| crystal | case | method | remark | IR intensity per cell with the field normal to the surface [km/mol] |
|---|---|---|---|---|
| α-cristobalite SiO2(101) with 4.9 single silanols per nm² | band of the O-H stretch of weakly hydrogen-bonded OH bonded to Si (the lower in wavenumber of 2 such; 2 modes per cell) at the reacting site after the step Zn-O-H* + HfCl4 → Zn-O-HfCl3* + HCl (earlier: ZnMe2 binds at O-H and loses Me as CH4, then H2O replaces the grafted group's Me with OH, releasing CH4), 1.6 nm² cell | DFT-PBEsol | not checked against measurements; the product may have lower forms | 260 |